Computed values

In4RhCa in Pmma (r²SCAN geometry, b < c < a setting) was studied in LAK + Boltzmann transport with a constant mean free path (remark: not checked against measurements), where its Δρ_⊥/ρ_0 (orbital, averaged over three axes, Bλ = 100 T·nm) equals 1.3 %, its Δρ_⊥/ρ_0 (orbital, averaged over three axes, Bλ = 1000 T·nm) equals 38 %, its orbital Δρ/ρ (B ∥ I, three-axis average, Bℓ = 100 T nm) equals 0.52 % and its orbital Δρ/ρ (B ∥ I, three-axis average, Bℓ = 1000 T nm) equals 9.3 %. In3Sr in P63/mmc (DFT-r2SCAN optimised crystal structure) was studied in PBEsol + Boltzmann transport with a constant mean free path (remark: not checked against measurements), where its Δρ_⊥/ρ_0 (orbital, averaged over three axes, Bλ = 100 T·nm) equals 3.5 %, its Δρ_⊥/ρ_0 (orbital, averaged over three axes, Bλ = 1000 T·nm) equals 80 %, its orbital Δρ/ρ (B ∥ I, three-axis average, Bℓ = 100 T nm) equals 1.4 % and its orbital Δρ/ρ (B ∥ I, three-axis average, Bℓ = 1000 T nm) equals 23 %. L12 PbPd3 (DFT-r2SCAN optimised crystal structure) was studied in r2SCAN with spin–orbit coupling + Boltzmann transport with a constant mean free path (remark: not checked against measurements), where its Δρ_⊥/ρ_0 (orbital, averaged over three axes, Bλ = 100 T·nm) equals 2.6 %, its Δρ_⊥/ρ_0 (orbital, averaged over three axes, Bλ = 1000 T·nm) equals 130 %, its orbital Δρ/ρ (B ∥ I, three-axis average, Bℓ = 100 T nm) equals 0.86 % and its orbital Δρ/ρ (B ∥ I, three-axis average, Bℓ = 1000 T nm) equals 12 %. Within LAK + Boltzmann transport with a constant mean free path, RuHfSi in P-62m (DFT-r2SCAN optimised crystal structure) (remark: not checked against measurements) is found to have a Δρ_⊥/ρ_0 (orbital, averaged over three axes, Bλ = 100 T·nm) of 1.8 %, a Δρ_⊥/ρ_0 (orbital, averaged over three axes, Bλ = 1000 T·nm) of 58 %, an orbital Δρ/ρ (B ∥ I, three-axis average, Bℓ = 100 T nm) of 0.73 % and an orbital Δρ/ρ (B ∥ I, three-axis average, Bℓ = 1000 T nm) of 13 %. Cu4La5P4O4Cl2 in I4/mmm (DFT-r2SCAN optimised crystal structure) was studied in LAK + Boltzmann transport with a constant mean free path (remark: not checked against measurements), where its Δρ_⊥/ρ_0 (orbital, averaged over three axes, Bλ = 100 T·nm) equals 2.1 %, its Δρ_⊥/ρ_0 (orbital, averaged over three axes, Bλ = 1000 T·nm) equals 88 %, its orbital Δρ/ρ (B ∥ I, three-axis average, Bℓ = 100 T nm) equals 0.12 % and its orbital Δρ/ρ (B ∥ I, three-axis average, Bℓ = 1000 T nm) equals 0.52 %. delafossite platinum cobaltate (DFT-r2SCAN optimised crystal structure) was studied in PBEsol + Boltzmann transport with a constant mean free path (remark: not checked against measurements), where its Δρ_⊥/ρ_0 (orbital, averaged over three axes, Bλ = 100 T·nm) equals 1.1 %, its Δρ_⊥/ρ_0 (orbital, averaged over three axes, Bλ = 1000 T·nm) equals 40 %, its orbital Δρ/ρ (B ∥ I, three-axis average, Bℓ = 100 T nm) equals 0.11 % and its orbital Δρ/ρ (B ∥ I, three-axis average, Bℓ = 1000 T nm) equals 6.1 %. MAX-phase GaV2C (DFT-r2SCAN optimised crystal structure) was studied in r2SCAN with spin–orbit coupling + Boltzmann transport with a constant mean free path (remark: not checked against measurements), where its Δρ_⊥/ρ_0 (orbital, averaged over three axes, Bλ = 100 T·nm) equals 1.3 %, its Δρ_⊥/ρ_0 (orbital, averaged over three axes, Bλ = 1000 T·nm) equals 36 %, its orbital Δρ/ρ (B ∥ I, three-axis average, Bℓ = 100 T nm) equals 0.39 % and its orbital Δρ/ρ (B ∥ I, three-axis average, Bℓ = 1000 T nm) equals 10 %. C15 CaPt2 in Fd-3m (r2SCAN structure) was studied in r2SCAN with spin–orbit coupling + Boltzmann transport with a constant mean free path (remark: not checked against measurements), where its Δρ_⊥/ρ_0 (orbital, averaged over three axes, Bλ = 100 T·nm) equals 1.2 %, its Δρ_⊥/ρ_0 (orbital, averaged over three axes, Bλ = 1000 T·nm) equals 46 %, its orbital Δρ/ρ (B ∥ I, three-axis average, Bℓ = 100 T nm) equals 0.80 % and its orbital Δρ/ρ (B ∥ I, three-axis average, Bℓ = 1000 T nm) equals 23 %. delta-tantalum nitride (DFT-r2SCAN optimised crystal structure) was studied in LAK + Boltzmann transport with a constant mean free path (remark: not checked against measurements; the lattice has imaginary phonons at 295 K in one or more functionals), where its Δρ_⊥/ρ_0 (orbital, averaged over three axes, Bλ = 100 T·nm) equals 1.6 %, its Δρ_⊥/ρ_0 (orbital, averaged over three axes, Bλ = 1000 T·nm) equals 27 %, its orbital Δρ/ρ (B ∥ I, three-axis average, Bℓ = 100 T nm) equals 0.35 % and its orbital Δρ/ρ (B ∥ I, three-axis average, Bℓ = 1000 T nm) equals 6.3 %. Within r2SCAN + Boltzmann transport with a constant mean free path, Fe3C-type Pt3Si (at the r2SCAN equilibrium geometry, lattice constants ordered c < a < b) (remark: not checked against measurements) is found to have a Δρ_⊥/ρ_0 (orbital, averaged over three axes, Bλ = 100 T·nm) of 4.4 %, a Δρ_⊥/ρ_0 (orbital, averaged over three axes, Bλ = 1000 T·nm) of 100 %, an orbital Δρ/ρ (B ∥ I, three-axis average, Bℓ = 100 T nm) of 2.9 % and an orbital Δρ/ρ (B ∥ I, three-axis average, Bℓ = 1000 T nm) of 41 %. Within r2SCAN with spin–orbit coupling + Boltzmann transport with a constant mean free path, CsCl-type TlCa in Pm-3m (DFT-r2SCAN optimised crystal structure) (remark: not checked against measurements) is found to have a Δρ_⊥/ρ_0 (orbital, averaged over three axes, Bλ = 100 T·nm) of 0.72 %, a Δρ_⊥/ρ_0 (orbital, averaged over three axes, Bλ = 1000 T·nm) of 25 %, an orbital Δρ/ρ (B ∥ I, three-axis average, Bℓ = 100 T nm) of 0.11 % and an orbital Δρ/ρ (B ∥ I, three-axis average, Bℓ = 1000 T nm) of 1.9 %. NiScSi3 in Cmmm (at the r2SCAN equilibrium geometry, lattice constants ordered c < a < b) was studied in r2SCAN + Boltzmann transport with a constant mean free path (remark: not checked against measurements), where its Δρ_⊥/ρ_0 (orbital, averaged over three axes, Bλ = 100 T·nm) equals 2.5 %, its Δρ_⊥/ρ_0 (orbital, averaged over three axes, Bλ = 1000 T·nm) equals 57 %, its orbital Δρ/ρ (B ∥ I, three-axis average, Bℓ = 100 T nm) equals 0.90 % and its orbital Δρ/ρ (B ∥ I, three-axis average, Bℓ = 1000 T nm) equals 17 %. Within r2SCAN with spin–orbit coupling + Boltzmann transport with a constant mean free path, Heusler AlNbRu2 (DFT-r2SCAN optimised crystal structure) (remark: not checked against measurements; its Fermi surface is small, so slight doping could change this greatly; it has a gap, or nearly one, in some functional, so may be no metal) is found to have a Δρ_⊥/ρ_0 (orbital, averaged over three axes, Bλ = 100 T·nm) of 5.9 %, a Δρ_⊥/ρ_0 (orbital, averaged over three axes, Bλ = 1000 T·nm) of 240 %, an orbital Δρ/ρ (B ∥ I, three-axis average, Bℓ = 100 T nm) of 0.77 % and an orbital Δρ/ρ (B ∥ I, three-axis average, Bℓ = 1000 T nm) of 5.0 %. Within r2SCAN with spin–orbit coupling + Boltzmann transport with a constant mean free path, lanthanum nickel borocarbide in I4/mmm (DFT-r2SCAN optimised crystal structure) (remark: not checked against measurements) is found to have a Δρ_⊥/ρ_0 (orbital, averaged over three axes, Bλ = 100 T·nm) of 0.54 %, a Δρ_⊥/ρ_0 (orbital, averaged over three axes, Bλ = 1000 T·nm) of 21 %, an orbital Δρ/ρ (B ∥ I, three-axis average, Bℓ = 100 T nm) of 0.29 % and an orbital Δρ/ρ (B ∥ I, three-axis average, Bℓ = 1000 T nm) of 13 %. Within r2SCAN + Boltzmann transport with a constant mean free path, CoLaGe3 in I4mm (DFT-r2SCAN optimised crystal structure) (remark: not checked against measurements) is found to have a Δρ_⊥/ρ_0 (orbital, averaged over three axes, Bλ = 100 T·nm) of 0.78 %, a Δρ_⊥/ρ_0 (orbital, averaged over three axes, Bλ = 1000 T·nm) of 30 %, an orbital Δρ/ρ (B ∥ I, three-axis average, Bℓ = 100 T nm) of 0.31 % and an orbital Δρ/ρ (B ∥ I, three-axis average, Bℓ = 1000 T nm) of 9.9 %. Within PBEsol + Boltzmann transport with a constant mean free path, Pd3S in Cmcm (r²SCAN geometry, b < c < a setting) (remark: not checked against measurements) is found to have a Δρ_⊥/ρ_0 (orbital, averaged over three axes, Bλ = 100 T·nm) of 3.4 %, a Δρ_⊥/ρ_0 (orbital, averaged over three axes, Bλ = 1000 T·nm) of 63 %, an orbital Δρ/ρ (B ∥ I, three-axis average, Bℓ = 100 T nm) of 1.6 % and an orbital Δρ/ρ (B ∥ I, three-axis average, Bℓ = 1000 T nm) of 27 %. Within LAK + Boltzmann transport with a constant mean free path, Cd2Sr in Imma (r2SCAN-optimized geometry with lattice parameters a < b < c) (remark: not checked against measurements) is found to have a Δρ_⊥/ρ_0 (orbital, averaged over three axes, Bλ = 100 T·nm) of 3.1 %, a Δρ_⊥/ρ_0 (orbital, averaged over three axes, Bλ = 1000 T·nm) of 69 %, an orbital Δρ/ρ (B ∥ I, three-axis average, Bℓ = 100 T nm) of 1.7 % and an orbital Δρ/ρ (B ∥ I, three-axis average, Bℓ = 1000 T nm) of 26 %. AuLuSi in P-6m2 (DFT-r2SCAN optimised crystal structure) was studied in HSE06 + Boltzmann transport with a constant mean free path (remark: not checked against measurements), where its Δρ_⊥/ρ_0 (orbital, averaged over three axes, Bλ = 100 T·nm) equals 1.2 %, its Δρ_⊥/ρ_0 (orbital, averaged over three axes, Bλ = 1000 T·nm) equals 76 %, its orbital Δρ/ρ (B ∥ I, three-axis average, Bℓ = 100 T nm) equals 0.11 % and its orbital Δρ/ρ (B ∥ I, three-axis average, Bℓ = 1000 T nm) equals 2.3 %. ZrSi2-type hafnium digermanide (at the r2SCAN equilibrium geometry, lattice constants ordered c < a < b) was studied in r2SCAN with spin–orbit coupling + Boltzmann transport with a constant mean free path (remark: not checked against measurements), where its Δρ_⊥/ρ_0 (orbital, averaged over three axes, Bλ = 100 T·nm) equals 2.8 %, its Δρ_⊥/ρ_0 (orbital, averaged over three axes, Bλ = 1000 T·nm) equals 76 %, its orbital Δρ/ρ (B ∥ I, three-axis average, Bℓ = 100 T nm) equals 1.7 % and its orbital Δρ/ρ (B ∥ I, three-axis average, Bℓ = 1000 T nm) equals 36 %. Within HSE06 + Boltzmann transport with a constant mean free path, AlNiZr in P-62m (DFT-r2SCAN optimised crystal structure) (remark: not checked against measurements) is found to have a Δρ_⊥/ρ_0 (orbital, averaged over three axes, Bλ = 100 T·nm) of 0.49 %, a Δρ_⊥/ρ_0 (orbital, averaged over three axes, Bλ = 1000 T·nm) of 22 %, an orbital Δρ/ρ (B ∥ I, three-axis average, Bℓ = 100 T nm) of 0.27 % and an orbital Δρ/ρ (B ∥ I, three-axis average, Bℓ = 1000 T nm) of 15 %. Within r2SCAN + Boltzmann transport with a constant mean free path, Au3Lu in Pmmn (r2SCAN-relaxed structure, a < c < b) (remark: not checked against measurements) is found to have a Δρ_⊥/ρ_0 (orbital, averaged over three axes, Bλ = 100 T·nm) of 2.8 %, a Δρ_⊥/ρ_0 (orbital, averaged over three axes, Bλ = 1000 T·nm) of 63 %, an orbital Δρ/ρ (B ∥ I, three-axis average, Bℓ = 100 T nm) of 1.2 % and an orbital Δρ/ρ (B ∥ I, three-axis average, Bℓ = 1000 T nm) of 17 %. Nb3Bi2S6 in P63/mcm (DFT-r2SCAN optimised crystal structure) was studied in r2SCAN + Boltzmann transport with a constant mean free path (remark: not checked against measurements), where its Δρ_⊥/ρ_0 (orbital, averaged over three axes, Bλ = 100 T·nm) equals 0.99 %, its Δρ_⊥/ρ_0 (orbital, averaged over three axes, Bλ = 1000 T·nm) equals 25 %, its orbital Δρ/ρ (B ∥ I, three-axis average, Bℓ = 100 T nm) equals 0.14 % and its orbital Δρ/ρ (B ∥ I, three-axis average, Bℓ = 1000 T nm) equals 2.2 %. Within r2SCAN with spin–orbit coupling + Boltzmann transport with a constant mean free path, Pt3NaB in P6/mmm (DFT-r2SCAN optimised crystal structure) (remark: not checked against measurements) is found to have a Δρ_⊥/ρ_0 (orbital, averaged over three axes, Bλ = 100 T·nm) of 1.3 %, a Δρ_⊥/ρ_0 (orbital, averaged over three axes, Bλ = 1000 T·nm) of 44 %, an orbital Δρ/ρ (B ∥ I, three-axis average, Bℓ = 100 T nm) of 0.22 % and an orbital Δρ/ρ (B ∥ I, three-axis average, Bℓ = 1000 T nm) of 5.1 %. Within HSE06 + Boltzmann transport with a constant mean free path, Ta3B2 in P4/mbm (DFT-r2SCAN optimised crystal structure) (remark: not checked against measurements) is found to have a Δρ_⊥/ρ_0 (orbital, averaged over three axes, Bλ = 100 T·nm) of 1.6 %, a Δρ_⊥/ρ_0 (orbital, averaged over three axes, Bλ = 1000 T·nm) of 36 %, an orbital Δρ/ρ (B ∥ I, three-axis average, Bℓ = 100 T nm) of 0.49 % and an orbital Δρ/ρ (B ∥ I, three-axis average, Bℓ = 1000 T nm) of 6.8 %.